We ran DFT (r2SCAN) on the (11-2) surface of Cu2HgGeTeS3 in Cm and found that its surface energy is 0.39 J/m2.
When the (116) surface of SrCdBi2 in I4/mmm is calculated with DFT (r2SCAN), the surface energy is 0.52 J/m2.
We ran DFT (r2SCAN) on the (100) surface of TbVO4 in I41/amd and found that its surface energy is 0.65 J/m2.
When the (100) facet of BaAuSn3 in I4mm is calculated with DFT (r2SCAN), the surface energy is 0.52 J/m2.
We ran DFT (r2SCAN) on the (01-12) surface of Sr2Cd15Sn2 in R-3m and found that its surface energy is 0.65 J/m2.
When the (11-1) facet of Zr8C2N3 in C2/m is calculated with DFT (r2SCAN), the surface energy is 2.12 J/m2.
When the (001) facet of Ag2MgGeTe4 in I-42m is calculated with DFT (r2SCAN) (remark: may be polar), the surface energy is 0.67 J/m2.
We ran DFT (r2SCAN) on the (10-3) surface of CaLaMgTaO6 in P21 and found that its surface energy is 1.44 J/m2.
We ran DFT (r2SCAN) on the (101) surface of UNiAs2 in P4/nmm and found that its surface energy is 1.11 J/m2.
We ran r2SCAN+rVV10 on the (001) surface of Cs2S3 in Cmc21 (remark: may be polar) and found that its surface energy is 0.39 J/m2.
We ran r2SCAN+rVV10 on the (130) facet of ThRh2In2 in Cmc2_1 and found that its surface energy is 1.31 J/m2.
When the (111) surface of Fe4CoSiB2 in I4/mcm is calculated with DFT (r2SCAN), the surface energy is 2.36 J/m2.
We ran r2SCAN+rVV10 on the (001) facet of Cd2SnSe4 in I-4 and found that its surface energy is 0.54 J/m2.
When the (100) surface of TlSr2BiO6 in C2/m is calculated with DFT (r2SCAN), the surface energy is 0.81 J/m2.
When the (0001) facet of ilmenite-type lithium metaarsenate is calculated with r2SCAN+rVV10, the surface energy is 0.45 J/m2.
We ran DFT (r2SCAN) on the (20-1) facet of Sr2OsTaO6 in C2/m and found that its surface energy is 1.49 J/m2.
When the (100) facet of RbNa2NbO4 in I-42m is calculated with DFT (r2SCAN), the surface energy is 0.58 J/m2.
We ran DFT (r2SCAN) on the (611) facet of Ca4Bi3 in I-43d and found that its surface energy is 0.58 J/m2.
When the (11-20) facet of LiSiB in P6_3mc is calculated with r2SCAN+rVV10, the surface energy is 1.63 J/m2.
We ran DFT (r2SCAN) on the (011) surface of Y3CBi in Cmcm and found that its surface energy is 0.94 J/m2.
When the (100) surface of Pd3Te2 in Cmcm is calculated with r2SCAN+rVV10, the surface energy is 0.84 J/m2.
We ran DFT (r2SCAN) on the (010) surface of Ba3ZnIn in Pmc21 and found that its surface energy is 0.36 J/m2.
We ran r2SCAN+rVV10 on the (20-21) facet of hcp thulium in P6_3/mmc and found that its surface energy is 1.30 J/m2.
We ran DFT (r2SCAN) on the (102) facet of TiWRe in P4mm and found that its surface energy is 3.32 J/m2.
We ran DFT (r2SCAN) on the (100) facet of MoMn3B4 in Pm and found that its surface energy is 2.86 J/m2.
We ran r2SCAN+rVV10 on the (112) surface of ZnSnSb2 in I-42d (remark: may be polar) and found that its surface energy is 0.68 J/m2.
When the (20-1) facet of LiBi4Nb3O14 in C2/c is calculated with r2SCAN+rVV10, the surface energy is 0.95 J/m2.
When the (211) facet of Ti2ReB2 in P4/mbm is calculated with DFT (r2SCAN), the surface energy is 3.47 J/m2.
When the (110) facet of ordered In0.75Ga0.25P in P-43m is calculated with DFT (r2SCAN), the surface energy is 0.74 J/m2.
When the (11-1) facet of KInO in C2/m is calculated with r2SCAN+rVV10, the surface energy is 0.37 J/m2.
When the (0001) facet of terbium monobromide in R-3m is calculated with r2SCAN+D4, the surface energy is 0.09 J/m2.
We ran r2SCAN+rVV10 on the (001) surface of AgIn3Sb2Se2 in P-4m2 and found that its surface energy is 0.30 J/m2.